Simulation summary

[PET-MAD-S 1.6 (machine-learned potential)] (100) Fr2I4Sn surface (I4/mmm), 6.1 Å film: surface energy per unit area = 0.12 J/m²